Calculated properties

Crystal, Case, Functional, Mean bond length of Mg [Å]
wurtzite AlN with 8.33% Mg and 8.33% Si on the cation sublattice, "(0001) film at +2% biaxial strain, one quasi-random Al40Mg4Si4N48 cell", r²SCAN+rVV10, 2.048